Compound  Symmetry  System  Method  Remark  Result
Cu_n cluster (n = 6) adsorbed on a 1T-phase HfS2 monolayer  -  lowest in energy among the flat-lying isomers  r2SCAN+rVV10  the flat form isn't level  shortest Cu-Cu bond length in the cluster 2.28 Å; shortest distance to a surface S atom 2.21 Å; net atomic charge summed over the cluster, Bader method 1.28 e; μ_spin(cluster), Hirshfeld 0.0 μB; E_adh (vs. isolated cluster at its as-adsorbed geometry, positive if bound) 5.31 eV
hydroxyl-terminated monoclinic HfO2(-111) with 2.3 terminal and 2.3 bridged OH per nm²  -  band of the skeletal bend at W bonded to five F and two O (mixed with the Hf-F stretch of F bonded to Hf and W; skeletal bend at Hf bonded to F and six O; the 2nd highest in wavenumber of 3 such; 3 modes per cell) at the reacting site after the step O-H* + WF6 → O-WF5* + HF, 1.3 nm² supercell  DFT-PBEsol  not checked against measurements; the product may have lower forms; less sure, as it couples to atoms that were held; rough, from few k-points  in-plane infrared intensity Ix + Iy per cell 460 km/mol
α-Al2O3(0001) following HCl adsorption on the bare surface to θ = 15.3 nm⁻²  -  removal of one surface atom as H2O(g), surface unit cell of 1.37 nm²  HSE06//r2SCAN+rVV10  not checked against measurements; a rebuilt layer, which a real surface needn't reach; an upper bound  E_removal (easiest site found, any ligands from the surface) 1.39 eV
an isolated pair of neutral Li and Ba atoms  -  lowest electronic state found, spin-unrestricted  scalar-relativistic r2SCAN  -  net number of unpaired electrons at 2.4 Å 3
Cd single atom on divacancy-defective freestanding h-BN monolayer  -  -  HSE06+rVV10 on r2SCAN+rVV10 geometries  the same calculation in r2SCAN+rVV10 missed its lab check  depth of the deepest binding site below the free-atom energy (positive if bound) 3.92 eV; ΔETS for atom permeation, referenced to the gas-phase atom -3.89 eV; most favourable site energy, adatom on the perfect sheet taken as zero -3.76 eV; transition-state energy of through-layer migration, adatom on the pristine layer as reference -3.73 eV
amorphous InGaZnO4 with a low mass density of 5.53 g cm⁻³  -  Ga atom (bonded to 4 O at 1.83 to 1.86 Å), defect-free quenched configuration #5  HSE06 on r2SCAN geometries  such values missed their lab check; a learned potential made the glass  nuclear quadrupole coupling constant C_Q of ⁷¹Ga -5.5 MHz
Rh2Si(1 1 1) surface  Pnma  outer planes as cut: Si/Rh/Rh/Si at depths of 0.0/0.1/0.3/0.4 Å, axes: 5.5 × 3.9 × 7.4 Å  r2SCAN+rVV10//rev-vdW-DF2  not checked against measurements  γ_surf (at mid-range chemical potentials) 2.73 J m⁻²
diamond cubic Si  Fd-3m  vacancy of Si next to interstitial O, charge +1, spin 1/2, about C2v symmetry, nucleus: Si with 4 Si at 2.36 to 2.37 Å, 5.76 Å from the atom with the most spin, mean of 2 alike  DFT-HSE06  the isotropic part lacks core polarization  weakest principal silicon-29 hyperfine coupling -8.89 MHz; middle principal silicon-29 HFC value by magnitude -10.1 MHz; largest-magnitude principal value of the ²⁹Si hyperfine tensor -11.3 MHz
zinc-blende Si0.5Ge0.5  -  boron–hydrogen defect pair (B_Ge–H_i), an ordered alloy, charge -1, spin 1/2, about C3v symmetry, nucleus: Si with 4 Ge at 2.40 Å, 8.09 Å from the atom with the most spin, mean of 3 alike  DFT-HSE06  this charge is never the stable one; probably depends on the cell's size; the isotropic part lacks core polarization  weakest principal silicon-29 hyperfine coupling -18.6 MHz; middle principal silicon-29 HFC value by magnitude -19.0 MHz; largest-magnitude principal value of the ²⁹Si hyperfine tensor -20.9 MHz
reaction Cu(dmap)2* → Cu(CH3N(CH3)CH2C(CH3)O)(dmap)* + H* on Al-terminated θ-CuAl2(001) precovered with 21.9 Cu per nm²  -  1.83 nm² cell, dmap: 1-dimethylamino-2-propoxide  optB88-vdW//rev-vdW-DF2  the same calculation in rev-vdW-DF2 missed its lab check on clean surfaces' barriers; the layer has a lower arrangement that the search missed; the barrier may be far too high, as the path may not begin at the reactant's lowest pose; the surface itself rearranges; the layer rearranges into a lower form than its reference; the layer is metastable; it binds differently on the clean surface  transition-state destabilization relative to the clean surface, both energies referenced to the gas (positive = less stable) 0.62 eV
Mg impurity at the Σ7 (21-30)[0001] symmetric tilt grain boundary in hexagonal close-packed Ru  -  area per solute atom of 0.61 nm²  DFT-r2SCAN  not checked against measurements; the host has moments that may be an artifact  surface segregation energy from a substitutional site in bulk Ru, solute at its most stable site on either fracture surface (negative if bound) -2.32 eV
the gas-phase ion-pair formation e⁻ + TeOF2 → TeF2⁺ + O⁻ + e⁻  -  -  CCSD(T)//ωB97X-D3(BJ)  not checked against measurements  thermochemical threshold Eth(0 K) 12.28 eV
reaction Si(CH3)3(NHSi(NH2)3) + HF → Si(CH3)3(NH2) + SiF(NH2)3 in aqueous solution  -  solutes in molecular (undissociated) form, 1 M in pure water, implicit solvation only  LC-ωPBE-D3(BJ)/SMD//B3LYP-D4  checked against only a few measurements; the continuum hydrates HF too weakly  Gibbs free energy change for the reaction at 25 °C -83.0 kJ/mol
silicon(IV) oxide  -  primary O recoil, α-quartz phase, primary knock-on atom with 2 bonds to Si, 180 atoms, T = 0 K, initial velocity along [0.45 0.55 -1 -0.62] at 48° to one of its bond vectors, aimed 0.6 Å off the O atom 4.5 Å ahead  r2SCAN molecular dynamics  not checked against measurements  stored energy of the relaxed damage for a recoil energy of 22.6 eV 7.48 eV; stored energy of the relaxed damage for a recoil energy of 24.8 eV 7.47 eV
beta-trisilicon tetranitride  P63/m  tantalum on the silicon site (Ta_Si), charge +1, atom: Si with 4 N at 1.72 to 1.76 Å, 3.0 Å from the defect  PBEsol ΔSCF on r2SCAN geometries  such values missed their lab check; the frozen core may make Si's shifts 10 to 20% too large  ΔEB(Si 2p) relative to the perfect crystal 0.57 eV
the Cu vacancy on Al/Cu-terminated D513 Cu2Al3(11-20)  -  ideal cut  RPBE + transition-state theory with r2SCAN vibrations  the same calculation in r2SCAN missed its lab check on pure metals' adatoms; this ideal face wouldn't be stable in equilibrium  log10 D of the defect itself, not weighted by its concentration, in cm²/s at 300 °C across [001] -9.8; base-10 logarithm of the surface mass-transport coefficient δD in cm³ s⁻¹ across [001] at 100 °C, stoichiometric material -27.3; base-10 logarithm of the surface mass-transport coefficient δD in cm³ s⁻¹ across [001] at 300 °C, stoichiometric material -20.8; base-10 logarithm of the surface mass-transport coefficient δD in cm³ s⁻¹ across [001] at 400 °C, stoichiometric material -19.0
amorphous In-Ga-Zn oxide (In:Ga:Zn = 1:1:4)  -  O atom (bonded to 1 In, 1 Ga and 2 Zn; 3.27 Å from the defect) at an O vacancy holding one H (charge -1; as H on metal; the missing O was bonded to 1 Ga and 2 Zn; nearest metals Zn at 1.6 Å, Zn at 1.7 Å, Zn at 2.1 Å, Zn at 2.2 Å and Zn at 3.3 Å)  DFT-r2SCAN  such values missed their lab check; a learned potential made the glass; it may ionize in a larger cell; metals trap two of the electrons, and in HSE06 such forms are almost never as stable as charge +1; includes a lasting rearrangement of the glass; the sign means little, as η is near 1  ¹⁷O C_Q -3.25 MHz; quadrupolar asymmetry parameter ηQ 0.93
amorphous In-Ga-Zn oxide (In:Ga:Zn = 5:1:6)  -  O atom (bonded to 3 In and 1 Zn; 3.38 Å from the defect) at an O vacancy holding two H (charge +2; as one H on metal and a hydroxyl; the missing O was bonded to 1 In and 3 Zn; nearest metals Zn at 1.8 Å, In at 2.0 Å, Zn at 2.4 Å, Zn at 2.4 Å and In at 3.6 Å)  LAK on r2SCAN geometries  such values missed their lab check; a learned potential made the glass; includes a lasting rearrangement of the glass  ¹⁷O C_Q 2.50 MHz
gas-phase oxidative addition Ir(C2H4)Cp + Si2H6 → Ir(C2H4)(SiH3)2Cp  -  -  ωB97X-D3(BJ)  -  q(Ir) (Hirshfeld, product) 0.09 e
amorphous In-Ga-Zn oxide (In:Ga:Zn = 4:1:1)  -  In atom (neighbours O at 2.12, 2.14, 2.15, 2.19 and 2.21 Å; H at 1.95 Å; nearest metal Ga at 3.09 Å; 1.95 Å from the defect) at an O vacancy holding one H (charge +1; as H on metal; the missing O was bonded to 3 In and 1 Ga; nearest metals In at 2.2 Å, In at 2.3 Å, Zn at 2.8 Å, In at 2.8 Å and Ga at 3.3 Å)  HSE06 ΔSCF on r2SCAN geometries  not checked against measurements; a learned potential made the glass; without the cell's charged background, about 0.2 eV higher per unit of positive charge  core-electron binding energy shift ΔCEBE of In 3d from the In mean in the defect-free film -0.09 eV
single gas-phase pair of neutral B and Sc atoms  -  pair energy minus the sum of the isolated-atom energies, lowest state found  scalar-relativistic CCSD(T)  not checked against measurements  interaction energy at a separation of 1.4 Å 3.130 eV; interaction energy at a separation of 1.5 Å 1.717 eV; interaction energy at a separation of 1.6 Å 0.756 eV; interaction energy at a separation of 1.8 Å -0.770 eV
a-InGaO (In:Ga = 1:1)  -  nearest metal to an H on metal at interstitial H (charge -1)  DFT-r2SCAN  such values missed their lab check; a learned potential made the glass; some sites include a lasting rearrangement of the glass; most sites probably have a lower form  ⁷¹Ga QCC magnitude (C_Q), avg. of 10 sites where the metal is Ga 18.6 MHz; minimum absolute ⁷¹Ga quadrupolar coupling constant C_Q among 10 sites where that atom is Ga 10.3 MHz; greatest absolute value of e²qQ/h (C_Q) for ⁷¹Ga among 10 such sites occupied by gallium 24.8 MHz; 1σ spread of the ⁷¹Ga NQCC (C_Q, absolute value) across 10 Ga-occupied sites 4.7 MHz; size of the quadrupole coupling C_Q of ⁷¹Ga (mean over the 4 sites where it's bonded to 3 O and 1 H) 18.4 MHz; size of the quadrupole coupling C_Q of ⁷¹Ga (mean over the 5 sites where it's bonded to 4 O and 1 H) 18.9 MHz
NbNiAs  Pnma  r2SCAN structure, axes b < a < c  r2SCAN with spin–orbit coupling  -  specific Sharvin conductance, (001) plane 0.153 ×10¹⁵ S/m²; specific Sharvin conductance, (100) plane 0.145 ×10¹⁵ S/m²; specific Sharvin conductance, (010) plane 0.143 ×10¹⁵ S/m²; specific Sharvin conductance, (110) plane 0.146 ×10¹⁵ S/m²; specific Sharvin conductance, (101) plane 0.156 ×10¹⁵ S/m²; specific Sharvin conductance, (011) plane 0.146 ×10¹⁵ S/m²
the Si-terminated fluorite NiSi2(111) / 7 atomic planes of Ta-terminated rock-salt TaN(111) / Si-terminated fluorite NiSi2(111) junction  -  listed from the bottom up, matched at 3:4:3 surface cells, strained by up to 3%, each crystal's close-packed rows turned from the last one's by 30° then 30°, the two leads aligned  DFT-r2SCAN  this method missed its lab check; an idealized interface  interfacial work of adhesion, TaN to upper NiSi2 3.42 J m⁻²
Cu substituting for Al at the metastable form of the coincidence interface of Al-terminated θ-CuAl2(001) with Ta-terminated WC-type TaN(0001)  -  one antisite in an interface area of 1.08 nm², surface-cell ratio 3:15, relative rotation 15°, mismatch accommodated in TaN (0.1%, -3.7%)  DFT-r2SCAN  not checked against measurements; an idealized interface, with no sites tried inside the TaN; the clean interface may be only metastable; the host has moments that may be an artifact; the conductor would break within itself first; the fracture surfaces are metastable  surface segregation energy of an antisite defect in bulk CuAl2 to the CuAl2 fracture surface, negative if bound -1.01 eV
one Pd atom on free-standing monolayer h-BN with a four-atom hole (one N and its three neighbours) whose 6 rim atoms are replaced by O  -  -  r2SCAN+rVV10  this method missed its lab check  ΔETS for atom permeation, referenced to the gas-phase atom -0.76 eV; E_f of the penetration transition state (μ_Pd = bulk Pd) 3.68 eV; transition-state energy of through-layer migration, adatom on the pristine layer as reference 0.53 eV
one Cu atom on free-standing monolayer 1T-PtSe2 with one Se vacancy in the upper face  -  -  RPBE on r2SCAN+rVV10 geometries  the same calculation in r2SCAN+rVV10 missed its lab check  depth of the deepest binding site below the free-atom energy (positive if bound) 2.52 eV; most favourable site energy, adatom on the perfect sheet taken as zero -1.32 eV
reaction Sc(N(CH3)2)2* → Sc(CH3NCH2)(N(CH3)2)* + H* on Al/Sc-terminated Al3Sc(111)  -  -  rev-vdW-DF2  -  carbon-hydrogen distance in the activated complex (bond being broken) 1.78 Å; magnitude of the imaginary frequency at the transition state in the rigid-slab approximation 566 cm^-1; net adsorbate charge at the transition state from Bader analysis -0.41 e; ZPE correction to Ea,fwd -0.18 eV
gas-phase reaction GaH2(NHtBu) → GaH2(NH2) + Me2C=CH2  -  -  transition-state theory on ωB97M(2)//PBE0-D3(BJ)  not checked against measurements  common logarithm of the unimolecular rate coefficient in the high-pressure limit (s⁻¹), 200 °C -21.1; common logarithm of the unimolecular rate coefficient in the high-pressure limit (s⁻¹), 300 °C -15.0; common logarithm of the unimolecular rate coefficient in the high-pressure limit (s⁻¹), 400 °C -10.7
Al3Pd2  P-3m1  stoichiometric compound  r2SCAN + transition-state theory with r2SCAN vibrations  this method missed its lab check on diffusion in compounds; a lower path may exist  Ea of Pd net-transport diffusivity (not tracer) at 300 °C, ⊥ c 2.81 eV; log10[D_Pd (cm² s⁻¹)] for net mass transport, not tracer diffusion, at 100 °C, ⊥ c -37.5; log10[D_Pd (cm² s⁻¹)] for net mass transport, not tracer diffusion, at 300 °C, ⊥ c -24.3; log10[D_Pd (cm² s⁻¹)] for net mass transport, not tracer diffusion, at 400 °C, ⊥ c -20.6; in-plane (basal) D0 for net mass transport of Pd, non-tracer 2 cm²/s; ΔV* for Pd diffusion ⊥ c (net transport, not tracer) -0.18 atomic volumes
aqueous [GeCl6]²⁻  -  octahedral, singlet  ωB97M-V/SMD//B3LYP-D4 with no outer waters  -  net atomic charge of germanium from intrinsic atomic orbitals 0.92 e; IAO charge per coordinated Cl (avg.) -0.49 e
rhombohedral lanthanum aluminum oxide  -  copper on the aluminum site (Cu_Al), ground-state configuration in each charge state  DFT-HSE06  rough, as the host's stress is far from linear; it may have changed its form; not checked against measurements  strain-induced shift in formation energy under -2% in-plane biaxial strain on (001), q = -2, EF = E_VBM 450 meV